DFT results

* nitrogen dangling bond (two silicon neighbors) with added hydrogen close to the interface between Si3N4 and (001) silicon, Si side of interface 2, d = 0.1 Å: DFT-r2SCAN (remark: one site in one model; this method missed its lab check) d(N-H), q = 0 1.013 Å, harmonic wavenumber of the N-H stretching vibration for charge state 0 3515 cm^-1, fundamental N-H stretch frequency (anharmonic), charge state 0 3361 cm^-1, harmonic N–D stretching frequency, charge state 0 2569 cm^-1, N-D stretch frequency including anharmonicity, defect charge 0 2486 cm^-1
* gaseous 4-CF3C6H4NH2, name: 4-(trifluoromethyl)aniline: ωB97X-D3(BJ) length of the N–H bond 1.007 Å, length of the N–C bond 1.388 Å, shortest bond distance r(C–C) 1.389 Å, maximum C-C bond length 1.504 Å, length of the C–H bond 1.094 Å, length of the C–F bond 1.350 Å